DFT results

A tungsten-for-aluminum substitution in AlN (spin-3/2 center with charge 0, near-Cs symmetry) was studied in HSE06 (remark: the ground state is unsure), where its net unpaired spin on all aluminum atoms combined equals 0.37 electrons, its net unpaired spin on all nitrogen atoms combined equals 0.67 electrons and its net unpaired spin on all tungsten atoms combined equals 1.96 electrons.
The hafnium-fluorine pair (Hf_Al–F_O) in theta-Al₂O₃ (-1 charge state, total spin 1/2, 3-coordinate O site (average O–Al distance 1.83 Å) and 6-coordinate Al site (average Al–O distance 1.93 Å), approximate point group C1) was studied in PBEsol on HSE06 geometries, where its net unpaired spin on all aluminum atoms combined equals 0.30 electrons, its net unpaired spin on all fluorine atoms combined equals 0.05 electrons, its net unpaired spin on all hafnium atoms combined equals 0.41 electrons and its net unpaired spin on all oxygen atoms combined equals 0.24 electrons.